Calculated properties

Task: estimate the DFT (PBEsol) result for the (010) face of Fe<sub>3</sub>Pt<sub>2</sub>Ni intermetallic in C2/m (thickness t = 7.9 Å).
Answer: work function φ 4.64 eV